[r²SCAN, quasi-harmonic to first order] cubic antiperovskite La3AlN: mean linear thermal expansion at 300 K by r2SCAN = 7.94 10⁻⁶/K, mean linear thermal expansion from 300 to 1000 K by r2SCAN = 8.4 10⁻⁶/K, mean Grüneisen parameter at 300 K by r2SCAN = 1.09, thermal pressure coefficient at 300 K by r2SCAN = 1.62 MPa/K
[r2SCAN] Ti8ON3(310) slab (Cmmm, #65): surface energy = 2.28 J/m2
[r2SCAN] ordered Hf0.5Ti0.5Pd3 (P6_3/mmc, #194): volume = 15.3 Å³/atom
[r2SCAN] Cu2ZnSiTe3S (Cm, #8), temperature: 300: lattice thermal conductivity in its best direction at 300 K by the Boltzmann equation in r2SCAN = 6.41 W/(m K), mean lattice thermal conductivity with one isotope of each element at 300 K by the Boltzmann equation in r2SCAN = 6.11 W/(m K), share of the heat-carrying phonons' scattering that is by four-phonon collisions at 300 K by the Boltzmann equation in r2SCAN = 12.2 %, free path beyond which half of the heat is carried at 300 K by the Boltzmann equation in r2SCAN = 115.3 nm, lattice thermal conductivity along a at 300 K by the Boltzmann equation in r2SCAN = 6.01 W/(m K), lattice thermal conductivity along b at 300 K by the Boltzmann equation in r2SCAN = 6.41 W/(m K)
[r2SCAN] V3Si (P42/n): width of the hyperbolic range of photon energy = 0.00 eV, chroma C* = 2, lightness L* = 80, redness a* = 1, yellowness b* = 2, least plasma energy over polarisations = 1.21 eV
[r²SCAN, with HSE06's ε∞] CaLaCrTiO6 (Pc, #7): highest vibration at Γ, with the longitudinal shift = 762 cm⁻¹, static birefringence = 0.149
[r2SCAN] 8H-ZnS (P6_3mc, #186): density = 4.13 g/cm³, energy above competing phases = -600 meV/atom, cohesive energy = 3.18 eV/atom [measured: ZnS (wurtzite, P63mc): density = 4088 kg/m³ (298 K); ZnS (zinc blende, F-43m): cohesive energy = 609 kJ/mol]
[r²SCANh] InAl2As3 (Cc, #9): formation energy = -0.57 eV/atom